crystal & system & method & remark & infrared band strength per cell for out-of-plane polarisation [km/mol] \\
\hline
OH-terminated amorphous SiO2 (4.1 OH nm⁻²) & band of the Si-O stretch of OH bonded to Si (the lower in wavenumber of 2 such; one mode per cell) at the reacting site before the step O-H* + O-SiCl3* → (O)2SiCl2* + HCl (earlier: SiCl4 binds at O-H and loses Cl as HCl), computational cell 1.5 nm² in area & rev-vdW-DF2 & not checked against measurements; one small patch, and a learned potential made the glass & 9.5 \\